## bare RuAl(110) surface, C atom (in C14H17Ru; bonded to H, 2 C and Ru; one of 4 alike) of reacted Ru(EtCp)2 (split into C14H17Ru (on Al and Ru) and H (on Ru)), adsorbed at a surface density of 1.00 × 10¹⁴ per cm²
PBEsol ΔSCF on r2SCAN+rVV10 geometries results
remark: not checked against measurements; other products may be lower
core-level C 1s binding-energy shift (relative to C bonded to H, 2 C and Ru in gaseous Ru(EtCp)2, a weighted mean over 8 such atoms, after adding the adsorbate-free surface's work function): -0.90 eV

## a bilayer of SnSSe (Se-Sn-S from the bottom) on SnSSe (S-Sn-Se from the bottom) sliding from AbC AcB to AbC BaC stacking, sites lettered from the bottom, anions in capitals
DFT-LDA results
remark: not checked against measurements
lattice constant a (taken from the isolated layer and kept fixed): 3.696 Å
change in electrostatic potential difference across the slab (vacuum above minus vacuum below): -34.2 mV
magnitude of ΔP_2D/2 on switching (out-of-plane dipole per unit area): 0.152 pC/m
interlayer slip barrier: 26.17 meV per unit cell
E_barrier/A for interlayer sliding: 2.212 meV/Å^2
maximum interlayer shear stress: 528 MPa

## amorphous SiO2 of ordinary density, built by bond switching, reaction Si-O + HCl → Si-Cl + H-O of one molecule with one Si-O bond, at one 1.61 Å bond picked as typical, with the attacked Si bonded to 4 O, and the leaving O to 2 Si at an angle of 146° to the bond
rev-vdW-DF2 on r2SCAN+rVV10 geometries results
remark: barely checked against measurements; the glass is a bond-switching model; probably about 0.2 eV too low, to judge by coupled cluster on molecules; the attacked bond doesn't fully break
reaction barrier measured from the free molecule and the empty glass: 1.81 eV
activation energy relative to the molecule's lowest-energy state next to the bond: 1.00 eV

## p(2×2)-O on Ru(0001) at a quarter monolayer in hcp hollows, band of the bend of CH bonded to two C and Pt (the 2nd highest in wavenumber of 5 such; one mode per cell) at the reacting site after the step Pt(MeCp)Me3 → C9H15Pt* + H* (Pt(MeCp)Me3 dissociates at a C-H bond of the ring's methyl), slab model with a cell area of 1.0 nm²
GGA-PBEsol results
remark: such values missed their lab check in r2SCAN+rVV10; the product may have lower forms
band position (harmonic approximation): 1191 cm^-1

## interstitial H in amorphous In-Ga-Zn oxide (In:Ga:Zn = 2:1:1), 171-atom sample no. 8
DD-PBE0 + transition-state theory with r2SCAN prefactors results
remark: a learned potential made the glass; the activation energy is too high, to judge by measurements
log10 of the diffusion pre-exponential factor D0 in cm²/s, charge state +1, 100 to 400 °C: -2.1

## Al2O3 (amorphous, 7.2 surface OH per nm²), Si atom (bonded to 3 O and C) of intact adsorbed SiPh(OMe)3, adsorbed at a surface density of 0.45 × 10¹⁴ per cm²
HSE06 ΔSCF on r2SCAN+rVV10 geometries results
remark: its lab check passed, but had no case like this; one small patch, and a learned potential made the glass; the surface is metastable, as it has a lower form
Si 2p3/2 core ionization energy (relative to the vacuum level of the surface with no adsorbate, calibrated using one experimental peak): 107.89 eV

## zinc-blende SiGe (F-43m), Re on Si's site, an ordered alloy, charge 0, spin 1/2, about D2d symmetry, nucleus: Si with 4 Ge at 2.40 Å, 7.85 Å from the atom with the most spin, mean of 4 alike
DD-PBE0 on HSE06 geometries results
integrated spin magnetization in the atom's Voronoi volume: -0.002 electrons

## Hf at the Σ11 (332)[1-10] symmetric tilt grain boundary in bcc Mo, most stable site, one solute atom per 0.93 nm²
r2SCAN meta-GGA results
shortest Hf-Mo distance from the solute: 2.78 Å
Bader charge of the Hf solute: 1.28 e
V_Voronoi of the Hf solute: 18.9 Å^3

## bare TiC(100), ordered monolayer of the thiol C18H38S (R-SH → RS* + ½ H2, R = octadecyl), 3.57 molecules per nm², 1 per cell
BEEF-vdW on rev-vdW-DF2 geometries results
remark: this kind of calculation missed its lab check; such changes were mostly too negative
work function shift ΔΦ on coating: -1.69 eV

## a-InGaZnO4 terminated by OH at an areal density of 6.9 nm⁻², band of the rock of CH3 bonded to Si (mixed with the antisymmetric Si-C stretch of CH3 bonded to Si; the 2nd highest in wavenumber of 3 such; 2 modes per cell) at the reacting site after the step O-H* + SiMe3(NMe2) → O-SiMe3* + HNMe2, slab model with a cell area of 1.2 nm²
GGA-PBEsol results
remark: such values missed their lab check in r2SCAN+rVV10; one small patch, and a learned potential made the glass; the product may have lower forms
intensity-weighted band center in the harmonic approximation: 726 cm^-1

## wurtzite aluminium nitride, carbon–germanium defect pair (C_N–Ge_Al), charge -1, spin 1/2, about Cs symmetry, nucleus: Ge with 1 C at 1.91 Å and 3 N at 2.02 to 2.05 Å, part of the defect and with the most spin
DD-PBE0 on HSE06 geometries results
remark: this charge is never the stable one
⁷³Ge quadrupolar coupling constant: 92.2 MHz
integrated spin magnetization in the atom's Voronoi volume: 0.285 electrons

## solution-phase process SiF3(Ge(GeH3)3) + H2O → SiF3(OH) + GeH(GeH3)3 (solvent: water), 1 M in pure H2O, no dissociation, no explicit solvent waters
LC-ωPBE-D3(BJ)/SMD//B3LYP-D4 results
remark: checked against only a few measurements
free energy of reaction ΔGr (T = 25 °C): -77.8 kJ mol⁻¹

## pristine hexagonal-phase La2O3(0001) slab after HF adsorption at 7.5 per nm², in-plane supercell area: 1.20 nm2
r2SCAN+rVV10 results
remark: a rebuilt layer, which a real surface needn't reach; from a provisional projection
average H–O ICOHP of added H bonded to 1 O: -9.38 eV
mean H-O bond order (ICOBI) for added H bonded to 1 O: 0.85

## 4H-SiC(0001), with one OH on each top Si atom, recoil ejection of C from the surface, C bonded to 4 Si atoms of the slab and 2.67 Å lower than the highest atom, initial velocity along the outward normal, 0.98 nm² supercell, T = 0 K
r2SCAN molecular dynamics results
remark: not checked against measurements; it passes close to another atom; from the kinematics of one elastic head-on hit from behind, so not a sputtering threshold
minimum He projectile energy E_min for the threshold recoil: 27.1 eV
minimum Ne projectile energy E_min for the threshold recoil: 21.7 eV
minimum Ar projectile energy E_min for the threshold recoil: 28.6 eV
minimum Kr projectile energy E_min for the threshold recoil: 46.3 eV
minimum Xe projectile energy E_min for the threshold recoil: 66.2 eV
electron beam energy at the knock-on threshold: 101 keV

## ScCl3* → ScCl2* + Cl* on Al/Sc-terminated Al3Sc(111) with 5.2 preadsorbed C2H5 per nm², periodic surface cell of 1.16 square nanometres
rev-vdW-DF2 results
remark: the saddle has no imaginary mode on a rigid slab; the layer rearranges into a higher form than its reference, and a lower one may exist; getting through the layer probably has a higher barrier
stretched Sc-Cl bond length in the TS geometry (bond breaking): 4.47 Å
net adsorbate charge at the transition state from Bader analysis: -0.39 e
zero-point energy contribution to the forward activation barrier: 0.00 eV

## a-In-Ga-O (cation ratio In:Ga = 3:1), O atom (bonded to 1 In and 2 Ga; 3.26 Å from the defect) at interstitial H (charge -1; as a hydroxyl; nearest metals Ga at 2.7 Å, Ga at 2.7 Å, In at 2.8 Å, In at 2.8 Å and Ga at 3.2 Å)
HSE06 on r2SCAN geometries results
remark: such values missed their lab check; a learned potential made the glass; metals trap two of the electrons, and in HSE06 such forms are almost never as stable as charge +1; includes a lasting rearrangement of the glass
nuclear quadrupole coupling constant C_Q of ¹⁷O: 4.63 MHz

## Nb in place of one Rh atom in the top plane of the Rh(110) surface
r2SCAN+rVV10 on rescaled rev-vdW-DF2 geometries results
remark: the same calculation in rev-vdW-DF2 missed its lab check on pure metals
substitutional energy of Nb at the Rh site (μ_Nb and μ_Rh from the pure solids): -1.86 eV
energy of the impurity at this site relative to the same kind of site 5.2 Å deep (negative means more stable here): 0.16 eV

## monoclinic HfO2(010) slab contacted on both sides by TiN(001), added C atom (bonded to 5 Ti at 2.04 to 2.16 Å; in the electrode's outer plane) at C on N's site (in the electrode's outer plane) in a stack
LAK ΔSCF on r2SCAN geometries results
remark: atoms' shifts narrowly missed their lab check; one small model of the interface; the stack has a lower, rebuilt form; the oxide's binding energies are probably too high
C 1s BE (vs. EF, calibrated to one measured line): 281.83 eV

## a-Ga-Zn-O (cation ratio Ga:Zn = 2:1), O atom (bonded to 3 Ga; 3.52 Å from the defect) at an O vacancy (charge +2; the missing O was bonded to 2 Ga and 1 Zn; nearest metals Ga at 1.9 Å, Ga at 2.1 Å, Zn at 2.5 Å, Ga at 3.4 Å and Ga at 3.5 Å)
HSE06 on r2SCAN geometries results
remark: such values missed their lab check; a learned potential made the glass
nuclear quadrupole coupling constant C_Q of ¹⁷O: 5.43 MHz

## Ge(111), with one H on each top Ge atom, etch step (*Ge)GeF3 + H2O(g) → *GeH + GeF3(OH)(g) (H2O breaking the last Ge-Ge back bond), 1.25 nm² cell
rev-vdW-DF2//r2SCAN+rVV10 results
remark: not checked against measurements
binding energy of the reactant to the surface (negative if bound): -0.30 eV
reaction energy ΔEr (free reactants → free products): 0.76 eV
E(adsorbed products) − E(separated reactants): 0.53 eV
desorption energy E_des of the volatile product: 0.23 eV

## Si(100)-(2×1) with the dangling bond of each dimer atom saturated by H, band of the bend of SiH bonded to three Si (12 modes per cell) at the reacting site before the step Si-H* + Ru(EtCp)(dmpd) → Si-Ru(EtCp)* + Hdmpd (dmpd = 2,4-dimethylpentadienyl), slab model with a cell area of 1.2 nm²
GGA-PBEsol results
intensity-weighted band center in the harmonic approximation: 587 cm^-1

## [Co(C2O4)(H2O)4]^+ + C2O4^2- = [Co(C2O4)2(H2O)2]^- + 2 H2O (aqueous), ligand, in any protonation state: oxalate
LC-ωPBE-D3(BJ)/SMD//B3LYP-D4 with no outer waters results
remark: the same calculation in ωB97M-V/SMD missed its lab check; the method's mean absolute error on like measurements is 10.4 log units
binding constant expressed as log10 K at 25 °C: 23.6

## cubic calcium difluoride (Fm-3m, cubic), interstitial hafnium, lowest-energy state along the hop path
GGA-PBEsol results
remark: a rival form or path lies close; the supercell may bias an open shell's anisotropy; not checked against measurements
isotropic elastic dipole in charge state +2 with the Fermi level at the VBM (positive for lattice expansion): 12.5 eV

## amorphous Al2O3 film on a β-Ga2O3(-201) substrate, O atom (bonded to 1 H at 0.99 Å and 2 Al at 1.79 to 1.83 Å; bonded to the added H; 3.7 Å into the amorphous Al2O3 from the interface) at interstitial H (charge +1; 4.5 Å into the amorphous Al2O3 from the interface) in a stack
r2SCAN ΔSCF on HSE06 geometries results
remark: atoms' shifts narrowly missed their lab check; one small model of the interface; the glass has partly ordered; includes a wider rearrangement of the stack
O 1s core-level shift (CLS) referenced to the same atom in the defect-free cell: 1.42 eV